formula & space group & case & method & remark & E_form [eV atom⁻¹] \\
\hline
Fe1 Nb2 & I4/mmm & - & MS-B86bl & - & -0.01 \\
NbMoAs2 & Imm2 & 1 + 1 superlattice & PET-MAD-S 1.6 (machine-learned potential) & - & -0.52 \\
Al2 As1 P1 Rb2 & P2/m & 1/1 superlattice & DFT-LDA & doubtful: it includes the strain energy of another functional's geometry & -0.49 \\
Cu4TiGeSe6 & Cm & - & SCAN & doubtful: it includes the strain energy of another functional's geometry & -0.45 \\
Hf3 Nb3 Sn2 & R3̄ & 2/2 superlattice & HSE & - & -0.25 \\
VPdIr4 & C2/m & - & OFR2 & doubtful: it includes the strain energy of another functional's geometry & -0.17 \\
Ga2 La1 Pd1 Si1 & Imm2 & - & r²SCAN & - & -0.79 \\
FeNi4 & I4/m & - & DFT-LDA & doubtful: it includes the strain energy of another functional's geometry & -0.02 \\
Zr2Ti2Mn3Rh & P4/mmm & 4 + 4 superlattice & DFT-LDA & doubtful: it includes the strain energy of another functional's geometry & -0.11 \\
Li1 Mg2 Y1 & P4/mmm & 2/2 superlattice & GGA-PBEsol & - & -0.06 \\
Al1 Sn1 Ti6 & P6̄m2 & 1/1 superlattice & r²SCAN & - & -0.31 \\
Ba1 H1 In1 Sn1 & P3m1 & - & PBEsol+D3(BJ) & doubtful: it includes the strain energy of another functional's geometry & -0.53 \\
Cr1 N1 V1 & P3̄1m & 2/2 superlattice & r²SCAN & - & -0.66 \\
Hg2 O1 Te1 & I4̄2d & - & r²SCAN & - & -0.16 \\
Cs1 K1 N4 Nb1 V1 & Pmm2 & 2/2 superlattice & GGA-PBEsol & - & -0.80 \\
Mg5 Y1 & Cmmm & - & GGA-PBEsol & - & -0.05 \\